First-principles data

At the TASK level, a regular Si-Si bond with added OH near the interface of SiO2 on Si0.75Ge0.25(001) strained to Si (1.6 Å into the Si0.75Ge0.25 from interface 1) (remark: one site in one model; shallow levels aren't counted; a lower structure may be missing; its depth differs with its charge) shows a stable charge with the Fermi level at the VBM of Si0.75Ge0.25 of 1 e and a stable charge with the Fermi level at the CBM of Si0.75Ge0.25 of -1 e.